According to r2SCAN+rVV10//rev-vdW-DF2, Ru(10-11): cyclo[C(CHC)CHCHCHCHCH]* → cyclo[C(CHC)CHCCHCHCH]* + H* (remark: the same calculation in rev-vdW-DF2 missed its lab check) has a forward activation barrier from the adsorbed reactant of 0.85 eV.

According to r2SCAN+rVV10//rev-vdW-DF2, the reaction Mo(N(CH3)2)4* → Mo(N(CH3)2)3* + N(CH3)2* on Mo(110) precovered with 3.4 N(CH3)2 per nm² (periodic surface cell of 1.75 square nanometres) (remark: the same calculation in rev-vdW-DF2 missed its lab check on clean surfaces' barriers) has a forward activation barrier from the adsorbed reactant of 0.36 eV, a transition-state energy referenced to the vapor-phase reactant of -0.91 eV and a transition-state energy relative to that on the clean surface, both referenced to the gas phase of 3.44 eV.

At the r2SCAN+rVV10//rev-vdW-DF2 level, the reaction Rh(C2H5)(PF3)2* → Rh(C2H4)(PF3)2* + H* on Rh(111) (remark: the same calculation in rev-vdW-DF2 missed its lab check; the slab's lower magnetic state isn't used) shows a forward activation barrier from the adsorbed reactant of 0.58 eV.